Simulation summary

bare a-Al$_{2}$O$_{3}$, surface Al atom (bonded to 3 O, and to O of the adsorbate; 0.6 Å below the adsorbate-free surface's top heavy atom) beside reacted MeOH (split into CH3O (on Al) and H (on O)), coverage 0.90 per nm²; r²SCAN ΔSCF on r²SCAN+rVV10 geometries (remark: one small patch, and a learned potential made the glass; other products may be lower); Al 2p3/2 binding energy shift relative to the substrate peak -0.01 eV; initial-state component of the Al 2p3/2 binding energy shift with respect to the substrate line -0.33 eV; core-hole screening contribution to the Al 2p3/2 BE shift relative to the substrate signal 0.32 eV
AlN(0001) with a 3:4 ratio of adsorbed F to top-layer Al, surface Al atom (bonded to F and 3 N; 1.7 Å below the adsorbate-free surface's top heavy atom; one of 3 alike) beside intact adsorbed ZnEt2, coverage 1.00 per nm²; PBEsol ΔSCF on r²SCAN+rVV10 geometries (remark: its lab check passed, but had no case like this; the slab has an unscreened polarization field; the slab's own field lowers the top's lines by roughly 0.55 eV against the substrate's; at best metastable, as a reacted form is lower; a bond of the surface opens); Al 2p3/2 binding energy shift relative to the substrate peak -0.34 eV